α-cristobalite SiO$_{2}$(101) with a single-silanol surface concentration of 4.9 × 10¹⁴ cm⁻², reaction O-SiH(NMe2)2* + OH → O-Si(NMe2)2* + H2O (hydrogen abstraction by a radical; following O-H* + SiH(NMe2)3 → O-SiH(NMe2)2* + HNMe2; the grafted Si is bonded to one O of the surface), 1.63 nm² surface cell by r2SCAN+rVV10 -> outward dipole of the supercell after the reaction and removal of any gaseous by-product, minus that of the pre-reaction surface -0.04 e Å
H-terminated Si(110) (one H per surface Si atom), etch step (*Si)(*SiH)SiF2 + HCl(g) → (*SiH)SiClF2 + *SiH (HCl breaking the Si-Si back bond; once the site has reacted with 1 HF), 1.25 nm² supercell by r2SCAN+rVV10 -> dipole change Δμ per cell along the outward surface normal (TS minus starting surface) -0.09 e Å, Hirshfeld charge of the reacting Cl in the TS 0.03 e, Hirshfeld charge of the reacting H in the TS 0.03 e, change in the slab's outward dipole per simulation cell from the unreacted surface to the products before desorption -0.17 e Å
(0001) face of beta-Si$_{3}$N$_{4}$ carrying 6.0 OH and 6.0 NH groups per square nanometer, etch step (*N)2(*NH)Si(OH) + H2O(g) → (*N)2Si(OH)2···*NH2 (H2O adding across the Si-N back bond (to *NH), with a neighbouring group of the surface as the proton's relay), 1.50 nm² supercell by r2SCAN+rVV10 (remark: the surface is metastable, as it has a lower form) -> dipole change Δμ per cell along the outward surface normal (TS minus starting surface) 0.05 e Å, change in the slab's outward dipole per simulation cell from the unreacted surface to the products before desorption 0.14 e Å
F-covered Si$_{0.5}$Ge$_{0.5}$(100) surface (2×1, 1 F on each dimer atom), etch step H(g) → H (on the site's neighbour Si), with the surface's Ge-Si parted (the first reaction of H• near the Si-Si back bond of (*GeF)(*Si)2SiF), at a site with one Si that starts bonded to Si at 2.35, Ge at 2.40, Ge at 2.40 and Ge at 2.40 Å, 1.22 nm² cell by r2SCAN+rVV10 (remark: one random arrangement of the alloy) -> change in the slab's outward dipole per simulation cell from the unreacted surface to the products before desorption -0.05 e Å